DFT results

We ran an optimally tuned hybrid (PBE-based) on AgHg2AlSe4 (I-42m) and found that its tuned amount of Fock exchange in the short range is 30.9 % and its spread of the WF selected for tuning is 3.77 Å².